{"compound": "loss of H⁺ from C2H7NO to give C2H6NO⁻ in water", "system": "ligand, in any protonation state: ethanolamine", "method": "ωB97M-V/SMD//B3LYP-D4 with 12 explicit outer waters plus a DLPNO-CCSD(T) correction found without them", "remark": "the method's mean absolute error on like measurements is 1.0 log units", "acid ionization constant (pK_a) at 25 °C": 14.7}
{"compound": "lone rhodium adatom at a B step on Rh(111) whose edge has nickel in every second site", "method": "transition-state theory on RPBE with PBEsol's prefactor", "remark": "the same calculation in r2SCAN+rVV10 missed its lab check on barriers; the program warned about an electronic state; functionals disagree on its spin; the slab's magnetism may be an artefact; the added element's arrangement is assumed", "rate constant k(25 °C) per path for descent of the step by hopping [s⁻¹]": 500, "rate constant k(100 °C) per path for descent of the step by hopping [s⁻¹]": 42000, "rate constant k(250 °C) per path for descent of the step by hopping [s⁻¹]": 6.5e+06, "rate constant k(400 °C) per path for descent of the step by hopping [s⁻¹]": 1.1e+08}
{"compound": "the gas-phase dissociative electron attachment e⁻ + MoSCl4 → MoCl4⁻ + S", "method": "CCSD(T)//ωB97X-D3(BJ)", "remark": "not checked against measurements; a large triples correction", "thermodynamic energy threshold E_thr at 0 K [eV]": 0.10}
{"compound": "Os2Al3-type Ru2Al3(110) under a thin melt-quenched SiO2 layer", "system": "layer of 39 atoms per nm², mean of 2 samples, 155 Å² surface cell", "method": "LAK + Boltzmann transport", "remark": "the same calculation in r2SCAN missed its lab check on pure metals; a learned potential made the layer", "diffuse scattering fraction 1 - p (0 for specular scattering)": 0.828, "⟨Δρ·d⟩ per surface, average over current directions, thick film [μΩ cm nm]": 42.46, "(ρ_film − ρ0)·t/2 for a thick film with two identical surfaces, j ∥ [1-10] [μΩ cm nm]": 27.12, "(ρ_film − ρ0)·t/2 for a thick film with two identical surfaces, j ∥ [001] [μΩ cm nm]": 57.81}
{"compound": "gaseous HfCp(OH)2⁻", "system": "singlet, anion of: (cyclopentadienyl)dihydroxohafnium", "method": "ωB97X-D3(BJ)", "net Hirshfeld charge on the Hf atom [e]": 0.14, "sum of Hirshfeld atomic charges over the C5H5 ligand [e]": -0.43, "charge on each hydroxyl ligand (Hirshfeld) [e]": -0.35}
{"compound": "Si(110), with one H on each top Si atom", "system": "reaction Si2H6 → SiH2(SiH3)* + H* (opening one of the surface's Si-Si bonds), 1.25 nm² cell", "method": "optB88-vdW//r2SCAN+rVV10", "remark": "not checked against measurements", "ΔE_rxn (separated reactants → adsorbed products) [eV]": 0.73}
{"compound": "monoclinic hafnium(IV) oxide", "space_group": "P21/c", "system": "point defect Be_Hf, defect charge -2, off-center Be resembling an interstitial next to a vacancy, scattering by free carriers excluded, 1e20 defects per cm³", "method": "r2SCAN + T-matrix and Boltzmann transport", "remark": "this method missed its lab check on dopants that give free carriers; the defect's scattering is probably a little low; the host's anharmonic force constants fit less well than usual", "mode-averaged phonon-defect scattering rate at 1.5 THz with only the interatomic force constants (IFCs) perturbed [ns⁻¹]": 23, "mode-averaged phonon-defect scattering rate at 2 THz with only the interatomic force constants (IFCs) perturbed [ns⁻¹]": 140, "mode-averaged phonon-defect scattering rate at 3 THz with only the interatomic force constants (IFCs) perturbed [ns⁻¹]": 90, "mode-averaged phonon-defect scattering rate at 4 THz with only the interatomic force constants (IFCs) perturbed [ns⁻¹]": 80, "mode-averaged phonon-defect scattering rate at 6 THz with only the interatomic force constants (IFCs) perturbed [ns⁻¹]": 93, "mode-averaged phonon-defect scattering rate at 8 THz with only the interatomic force constants (IFCs) perturbed [ns⁻¹]": 99}
{"compound": "c-diindium trioxide", "system": "(Ti_In–V_In) defect complex, charge -1, spin 1/2, on the In site with 6 O at a mean 2.18 Å and the In site with 6 O at a mean 2.19 Å, about C1 symmetry, nucleus: O with 3 In at 2.11 to 2.12 Å, 3.04 Å from the atom with the most spin", "method": "HSE06", "remark": "this charge is never the stable one", "PAW-sphere p spin population of the atom [electrons]": 0.032}
{"compound": "cyclo[CH2CH2CH2CHCH] adsorbed on Ir(111)", "method": "detailed balance with unit sticking on optB88-vdW//rev-vdW-DF2", "remark": "the same calculation in rev-vdW-DF2 missed its lab check on binding energies", "log10 of the thermal desorption rate constant k_des in s⁻¹ at 200 °C": 2.3, "log10 of the thermal desorption rate constant k_des in s⁻¹ at 300 °C": 5.1, "log10 of the thermal desorption rate constant k_des in s⁻¹ at 400 °C": 7.0}
{"compound": "an isolated pair of neutral Ca and Kr atoms", "system": "lowest electronic state found", "method": "scalar-relativistic r2SCAN", "HOMO eigenvalue at an interatomic distance of 3.25 Å [eV]": -3.51, "HOMO eigenvalue at an interatomic distance of 3.5 Å [eV]": -3.60, "HOMO eigenvalue at an interatomic distance of 3.75 Å [eV]": -3.67, "HOMO eigenvalue at an interatomic distance of 4 Å [eV]": -3.73}
{"compound": "gaseous AlHBr2", "system": "name: dibromohydridoaluminium", "method": "CCSD(T)//ωB97X-D3(BJ)", "remark": "not checked against measurements", "adiabatic electron affinity (EA_a) [eV]": 1.11, "negative-ion vertical detachment energy [eV]": 2.18}
{"compound": "clean Ge(001)-2×1", "system": "reaction Ge2H6(g) → GeH3* + GeH3* (dissociative adsorption; the two halves go to facing atoms of two dimer rows) at whichever two nearby dimer atoms give the lowest path (bare Ge and bare Ge), 2.56 nm² cell", "method": "r2SCAN+rVV10", "Ge–Ge interatomic distance in the product geometry, shorter of the two new bonds [Å]": 2.43, "d(Ge–Ge) in the product, longer of two new bonds [Å]": 2.43}